Simulation summary

hydrogen interstitial (H_i) in a-InGaZnO4 quenched at a rate of 270 K/ps, model 5 (168 atoms/cell) by DD-PBE0 + transition-state theory with r2SCAN prefactors (remark: a learned potential made the glass; the activation energy is too high, to judge by measurements) => log10 of the defect diffusion coefficient in cm²/s at 100 °C, with the Fermi level at the CBM and trapping at charge -1 -25.1, log10 of the defect diffusion coefficient in cm²/s at 200 °C, with the Fermi level at the CBM and trapping at charge -1 -19.9, log10 of the defect diffusion coefficient in cm²/s at 300 °C, with the Fermi level at the CBM and trapping at charge -1 -16.5, log10 of the defect diffusion coefficient in cm²/s at 400 °C, with the Fermi level at the CBM and trapping at charge -1 -14.0